Crystal; Case; Method; Remark; Result
elementary step Si2H6* → SiH3SiH2* + H* on O-covered Ru(0001) with 5.9 preadsorbed O atoms per nm²; supercell area of 1.02 nm²; rev-vdW-DF2; this method missed its lab check on clean surfaces' barriers; transition-state energy referenced to the vapour-phase reactant -3.93 eV
the reaction Mo(CH2CHCH2)Cp(CO)2* → Mo(CH2CHCH)Cp(CO)2* + H* on Mo(110) precovered with 1.7 CH2CHCH2 per nm²; 1.75 nm² cell; RPBE//rev-vdW-DF2; -; "transition-state energy referenced to the vapour-phase reactant -1.25 eV; change in transition-state energy from the clean surface, with both energies relative to the gas 0.22 eV"
O-precovered Rh(111) (11.9 × 10¹⁴ O cm⁻²): O2* → 2 O*; supercell area of 1.01 nm²; r²SCAN+rVV10//rev-vdW-DF2; "the same calculation in rev-vdW-DF2 missed its lab check on clean surfaces' barriers; any barrier to entering the layer is left out; the slab's lower magnetic state isn't used"; transition-state energy referenced to the vapour-phase reactant 0.04 eV
the reaction HCl* → Cl* + H* on Si-terminated tetragonal MoSi2(112) precovered with 3.2 Cl per nm²; 1.24 nm² cell; RPBE//rev-vdW-DF2; any barrier to entering the layer is left out; transition-state energy referenced to the vapour-phase reactant 0.41 eV